{"formula": "NaPaN2", "sg": "R-3m, rhombohedral", "xc": "r²SCAN", "energy separation between the two highest valence bands [eV]": 0.17}
{"formula": "GaSnBr3", "sg": "R3c, rhombohedral", "xc": "r2SCAN+rVV10", "energy separation between the two highest valence bands [eV]": 0.04}